Computed values

With r2SCAN, we obtain for rhombohedral Sr2HfTiO6 in #155 a volume of 13 Å³/atom. With HSE06, we obtain for orthorhombic TlPS3 in #71 a theoretical band gap of 2.6 eV.